Simulation summary

According to DFT-PBEsol, cubic PbZrO3 has a bulk modulus B of 170 GPa. When PbZrO3 (orthorhombic perovskite, Pbam) is measured, the bulk modulus is 154 GPa.

According to PET-OMat-S (machine-learned potential), CaZn9Co2 in No. 191 (remark: doubtful: it relaxed to a cell whose proportions differ from the given one's by over 8%) has a bulk modulus B of 52 GPa.

According to SevenNet-0 (machine-learned potential), ordered CdS0.1Se0.9 in No. 8 has a bulk modulus B of 45 GPa.

According to DFT-PBE, CdCuSb in F-43m has a bulk modulus B of 68 GPa.

At the EAM (force field) level, CoAg in No. 129 shows a bulk modulus B of 135 GPa.

At the MACE-MPA-0 (machine-learned potential) level, LaGdO2S in P3m1 shows a bulk modulus B of 104 GPa.

According to PET-MAD-S 1.6 (machine-learned potential), ordered In0.25Ga0.25Al0.5Sb in No. 1 (ordering with P1 symmetry, 58% of pairs unlike) has a bulk modulus B of 48 GPa.

At the DFT (LDA) level, SnSiC2 in P3m1 shows a bulk modulus B of 179 GPa.

At the PET-OMAD-S (machine-learned potential) level, Pb3S2Se in No. 139 shows a bulk modulus B of 51 GPa.

At the GFN1-xTB (tight binding) level, Al3PAs2 in No. 119 shows a bulk modulus B of 68 GPa.

According to PET-MAD-S 1.6 (machine-learned potential), ScIn2YN4 in No. 156 has a bulk modulus B of 115 GPa.

At the DFT-PBE level, wurtzite InN in No. 186 shows a bulk modulus B of 113 GPa. In experiments on it, the bulk modulus is 125 GPa (wurtzite, X-ray diffraction).

At the rigid-ion Morse (force field) level, ZrSiO4 in No. 216 shows a bulk modulus B of 106 GPa. As measured, ZrSiO4 (zircon, I41/amd) has a bulk modulus of 227 GPa (single crystal, 298 K, assumed K' of 6.5; data considered anomalous, high-pressure X-ray diffraction).

At the GFN1-xTB (tight binding) level, TiGe3C4 in No. 156 shows a bulk modulus B of 158 GPa.

According to PET-MAD-S 1.6 (machine-learned potential), BGaAlP3 in No. 44 has a bulk modulus B of 101 GPa.

According to SevenNet-l3i5 (machine-learned potential), ScAlO3 in Cm has a bulk modulus B of 124 GPa. Experimentally, ScAlO3 (orthorhombic perovskite, Pnma) has a bulk modulus of 218 GPa (298 K).

According to PET-MAD-S 1.6 (machine-learned potential), ordered LiIn0.5Al0.5 in No. 225 has a bulk modulus B of 39 GPa.

At the PET-OMat-S (machine-learned potential) level, CoPdSi4 in P4/mmm shows a bulk modulus B of 132 GPa.

At the MACE-MPA-0 (machine-learned potential) level, ZnGeN2 in No. 160 shows a bulk modulus B of 147 GPa.

According to PET-OMat-S+D3(BJ) (machine-learned potential), W2SeTe3 in P-3m1 (P-3m1 order with 20% unlike pairs) has a bulk modulus B of 51 GPa.

According to PET-OMAD-S (machine-learned potential), ZnSiPAs in No. 156 has a bulk modulus B of 70 GPa.

According to PET-OMAD-S (machine-learned potential), WAsBi in No. 31 has a bulk modulus B of 110 GPa.

According to DFT-r2SCAN, B2 VRu in Pm-3m has a bulk modulus B of 274 GPa.

At the DFT-PBE level, CaMgAsI in Pmm2 shows a bulk modulus B of 24 GPa.

According to DFT-PBEsol, WS3 in No. 221 has a bulk modulus B of 104 GPa.

According to DFT (LDA), rock-salt ScSb has a bulk modulus B of 78 GPa. In experiments on ScSb (Fm-3m), the bulk modulus is 58 GPa.

According to PET-OMat-S (machine-learned potential), CuAlNBr in No. 160 has a bulk modulus B of 44 GPa.

According to DFT-PBE, B2NP in No. 160 has a bulk modulus B of 213 GPa.

At the MACE-MPA-0 (machine-learned potential) level, AlN in No. 216 (lattice parameters set to GaN values) shows a bulk modulus B of 156 GPa. In experiments on unstrained AlN (wurtzite, P63mc), the bulk modulus is 210 GPa (300 K, adiabatic, derived from single-crystal stiffnesses).

At the DFT-PBE level, Yb3SnO in No. 221 shows a bulk modulus B of 61 GPa.

According to SevenNet-l3i5 (machine-learned potential), Pb3SSeTe in P3m1 has a bulk modulus B of 44 GPa.

At the PET-MAD-S 1.6 (machine-learned potential) level, Na2CdGe in No. 216 shows a bulk modulus B of 33 GPa.